Calculated properties

We ran PBE on Nb4VC2N3 [P-6m2] and found that its lattice parameter along the a axis is 2.964 angstrom and its lattice constant c is 14.12 angstrom.
We ran PBEsol on sulfur incorporated on the nitrogen sublattice (next to 3 La, 1 N and 3 Ti) in La2TiMoN4 [P-6m2] (1 of 16 replaced) and found that its lattice parameter along the a axis is 3.176 angstrom, its lattice constant c is 11.83 angstrom, its avg. dopant–NN distance (7 neighbors) is 2.479 angstrom and its volume change per atom is 2.766 %.